DFT results

Al3Zn6Sr3SiGe2 [#5] by PBEsol => density of states within about 0.4 eV of the Fermi level 0.231 states/eV per atom, energy of mixing from SrZn2AlSi and SrZn2AlGe in the Imm2 structure 0.395 meV/atom
Rh2NiAl3 [P2/m] by HSE06 => computed band gap 0.00 eV
SnGa2Ti5 [#69], Vac_{Ti}⁰ defect (site 1 of 3), 32-atom cell, μi = μi(pure element) by r2SCAN (remark: doubtful: it includes the strain energy of another functional's geometry) => formation energy 2.10 eV
Ti6Pb2O [P-3m1], Ge substituting for Pb, 1 in 6 by r2SCAN => substitution energy -0.98 eV
RhCaP [#198], C_{P} defect, site fraction 1/8 by PBEsol => substitution energy 2.50 eV
Sc2S3 (scandium sesquisulfide) [#164] by GW (G₀W₀@r²SCAN) => computed band gap 3.07 eV [expt.: Sc2S3 (Fddd): band gap = 2.8 eV]
Al2Mo3W3 [#25] by EAM (force field) => volume 16.6 Å³/atom
RuZr4 [#87] by r2SCAN => density of states within about 0.2 eV of the Fermi level 1.054 states/eV per atom
MoWSe3Te [#164] by rev-vdW-DF2 => shear modulus (Hill average) 35.09 GPa, Young's modulus (Hill average) 84.54 GPa, elastic constant C11 169.8 GPa, elastic constant C12 35.62 GPa
AuYCaSeTe2 [#63], Co_{Au} defect, site fraction 1/6 by PET-OMat-S (machine-learned potential) => substitution energy 0.57 eV
In2TeS4 [#87], Vac_{S}⁰ defect, 28-atom cell, μi = μi(pure element) by SCAN (remark: doubtful: it includes the strain energy of another functional's geometry) => formation energy 1.66 eV
VB3 [#166] by r2SCAN => lattice constant a 2.934 Å, lattice constant c 24.96 Å, density 4.463 g/cm³, mean distance to the nearest neighbour 1.819 Å, shortest distance between two atoms 1.694 Å